Computed values

Q: What does transition-state theory on optB88-vdW//r2SCAN+rVV10 give for tris(methylcyclopentadienyl)yttrium adsorbed on a full inhibitor layer of aniline (bound by aniline + OH* → C6H6N* + H2O; 4.2 per nm²), less one molecule per cell, on a-HfO₂ with an OH site density of 6.7 sites/nm² (1.19 nm² cell) (remark: not checked against measurements; one patch of a glass that a learned potential made; with estimated vibrations)?
A: The Arrhenius activation energy of molecular desorption at 250 °C is 1.12 eV, the common logarithm of k_des in s⁻¹ for the molecularly adsorbed species leaving intact at 150 °C is 4.9, the common logarithm of k_des in s⁻¹ for the molecularly adsorbed species leaving intact at 250 °C is 7.5 and the common logarithm of k_des in s⁻¹ for the molecularly adsorbed species leaving intact at 350 °C is 9.2.